Computed values

| Crystal | System | Method | Remark | Result |
|---|---|---|---|---|
| amorphous InGaZnO₄ with 6.9 OH groups/nm² | F atom (bonded to W, and to In of the surface; one of 2 alike) of intact adsorbed WF6, surface concentration Γ = 0.86 nm⁻² | HSE06 ΔSCF on r2SCAN+rVV10 geometries | its lab check passed, but had no case like this; one small patch, and a learned potential made the glass; the surface is metastable, as it has a lower form; a bond of the surface opens | F 1s XPS peak position on a binding-energy scale zeroed at the adsorbate-free surface's vacuum level and calibrated with one measured line 689.83 eV |
| fluorinated monoclinic HfO2(001), with 7.6 bridging F per nm² | F atom (bonded to Hf of the surface) of reacted HF (split into F (on Hf) and H (on O)), coverage 0.95 per nm² | PBEsol ΔSCF on r2SCAN+rVV10 geometries | its lab check passed, but had no case like this; one of several forms of this termination; the surface is metastable, as it has a lower form; other products may be lower | F 1s XPS peak position on a binding-energy scale zeroed at the adsorbate-free surface's vacuum level and calibrated with one measured line 689.87 eV |
| bare Si(100) p(2×2) surface with tilted dimers | F atom (bonded to Si; one of 2 alike) of intact adsorbed SiF2, surface concentration Γ = 0.85 nm⁻² | r2SCAN ΔSCF on r2SCAN+rVV10 geometries | its lab check passed, but had no case like this | F 1s XPS peak position on a binding-energy scale zeroed at the adsorbate-free surface's vacuum level and calibrated with one measured line 691.00 eV |
| 4H-SiC(0001):OH (all top Si atoms singly terminated) | F atom (bonded to B) of intact adsorbed BF3, surface concentration Γ = 1.02 nm⁻² | PBEsol ΔSCF on r2SCAN+rVV10 geometries | its lab check passed, but had no case like this; an idealized termination | F 1s XPS peak position on a binding-energy scale zeroed at the adsorbate-free surface's vacuum level and calibrated with one measured line 690.97 eV |
| bare, unpassivated (001) surface of the C54 polymorph of TiSi₂ | F atom (bonded to C; F-C 1.30 Å) of intact adsorbed hexafluorobutadiene, surface concentration Γ = 0.64 nm⁻² | PBEsol ΔSCF on r2SCAN+rVV10 geometries | its lab check passed, but had no case like this; the thin slab distorts; the surface is metastable, as it has a lower form; at best metastable, as a reacted form is lower; a charge-transfer final state, so the main line may lie higher | F 1s binding energy (referenced to the Fermi level, calibrated to one measured line) 688.99 eV |
| amorphous SiO₂ with 4.1 OH groups/nm² | F atom (bonded to Si; accepting an H bond from O) of intact adsorbed SiF2, surface concentration Γ = 0.69 nm⁻² | HSE06 ΔSCF on r2SCAN+rVV10 geometries | its lab check passed, but had no case like this; one small patch, and a learned potential made the glass; the surface is metastable, as it has a lower form; at best metastable, as a reacted form is lower | F 1s XPS peak position on a binding-energy scale zeroed at the adsorbate-free surface's vacuum level and calibrated with one measured line 691.32 eV |
| bare (0001)-oriented cobalt surface | F atom (bonded to Mo; F-Mo 1.83 Å; one of 2 alike) of intact adsorbed MoF6, surface concentration Γ = 1.19 nm⁻² | r2SCAN ΔSCF on r2SCAN+rVV10 geometries | its lab check passed, but had no case like this; at best metastable, as a reacted form is lower; a charge-transfer final state, so the main line may lie higher | F 1s binding energy (referenced to the Fermi level, calibrated to one measured line) 683.48 eV |
| bare (111)-oriented rhodium surface | F atom (bonded to 3 Rh of the surface; one of 2 alike) of reacted XeF2 (split into Xe (on Rh) and 2 × F (on Rh)), surface concentration Γ = 1.01 nm⁻² | PBEsol ΔSCF on r2SCAN+rVV10 geometries | its lab check passed, but had no case like this; other products may be lower | F 1s binding energy (referenced to the Fermi level, calibrated to one measured line) 682.88 eV |
| (0001) surface of β-Si₃N₄ with NH₂ and NH coverages of 6.0 and 6.0 nm⁻² | F atom (in F4H2MoN; bonded to Mo; accepting an H bond from N; one of 3 alike) of the adsorbed product of the step N-MoF5* + NH3 → N-MoF4(NH2)* + HF (earlier: MoF6 binds at N-H and loses F as HF), surface concentration Γ = 0.67 nm⁻² | r2SCAN ΔSCF on r2SCAN+rVV10 geometries | its lab check passed, but had no case like this; the product may have lower forms | F 1s XPS peak position on a binding-energy scale zeroed at the adsorbate-free surface's vacuum level and calibrated with one measured line 687.73 eV |
| SiO₂/4H-SiC(112̄0) | added F atom (bonded to 1 Si at 1.59 Å; 0.5 Å into the amorphous SiO2 from the interface) at a Si dangling bond (backed by three C) with added F (charge 0; 0.2 Å into the 4H-SiC from the interface) in a stack | r2SCAN ΔSCF on HSE06 geometries | atoms' shifts narrowly missed their lab check; one small model of the interface | F 1s binding energy relative to the 4H-SiC valence band maximum, calibrated to one measured line 684.52 eV |
| bare (110)-oriented tungsten surface | F atom (in F3Si; bonded to Si, and to W of the surface; one of 2 alike) of reacted SiF4 (split into F3Si (on W) and F (on W)), surface concentration Γ = 0.88 nm⁻² | r2SCAN ΔSCF on r2SCAN+rVV10 geometries | its lab check passed, but had no case like this; other products may be lower | F 1s binding energy (referenced to the Fermi level, calibrated to one measured line) 685.80 eV |
| Ru(0001) slab with H adatoms in threefold fcc sites at full monolayer coverage | F atom (bonded to 3 Ru of the surface; accepting an H bond from F) of reacted F2 (split into HF (with H from the slab, with no bond to the surface) and F (on Ru)), surface concentration Γ = 0.99 nm⁻² | r2SCAN ΔSCF on r2SCAN+rVV10 geometries | its lab check passed, but had no case like this; other products may be lower | F 1s binding energy (referenced to the Fermi level, calibrated to one measured line) 683.19 eV |
| bare (111)-oriented copper surface | F atom (bonded to Mo; F-Mo 1.86 Å) of intact adsorbed MoF6, surface concentration Γ = 1.14 nm⁻² | RPBE ΔSCF on r2SCAN+rVV10 geometries | its lab check passed, but had no case like this; a charge-transfer final state, so the main line may lie higher | F 1s binding energy (referenced to the Fermi level, calibrated to one measured line) 683.10 eV |
| bare (110)-oriented molybdenum surface | F atom (bonded to W, and to 2 Mo of the surface; one of 2 alike) of intact adsorbed WF6, surface concentration Γ = 0.89 nm⁻² | PBEsol ΔSCF on r2SCAN+rVV10 geometries | its lab check passed, but had no case like this; partly dissociated, with a bond stretched by over 18%; at best metastable, as a reacted form is lower | F 1s binding energy (referenced to the Fermi level, calibrated to one measured line) 684.26 eV |
| hydroxylated α-Al₂O₃(0001) surface with 15.3 bridging OH groups per nm² | F atom (in F5Mo; bonded to Mo) of the adsorbed product of the step O-H* + MoF6 → O-MoF5* + HF, surface concentration Γ = 0.73 nm⁻² | HSE06 ΔSCF on r2SCAN+rVV10 geometries | its lab check passed, but had no case like this; the product may have lower forms; less sure, as electrons probably drifted into a level that the hole pulls down; a charge-transfer final state, so the main line may lie higher | F 1s XPS peak position on a binding-energy scale zeroed at the adsorbate-free surface's vacuum level and calibrated with one measured line 688.78 eV |
| clean (1̄11)-oriented monoclinic ZrO₂ surface | F atom (in C4F4; bonded to C; F-C 1.30 Å) of reacted hexafluorobutadiene (split into C4F4 (on O and Zr) and 2 × F (on Zr)), surface concentration Γ = 0.75 nm⁻² | PBEsol ΔSCF on r2SCAN+rVV10 geometries | its lab check passed, but had no case like this; other products may be lower | F 1s XPS peak position on a binding-energy scale zeroed at the adsorbate-free surface's vacuum level and calibrated with one measured line 693.25 eV |